Calculations on cyclo[C(C(C)(CH3))CHCHC(CH2)CHCH] adsorbed on Ru(10-11) with rev-vdW-DF2 (remark: this method missed its lab check) yield a formation energy (reference species: CH4(g), H2(g)) of 6.69 eV.